Computed values

We ran PBEsol at r2SCAN's lattice on interstitial C in α-quartz SiO2 [P3221] (charge -2, C1 symmetry) and found that its bond length r(C–O) in the defect centre is 1.439 angstrom.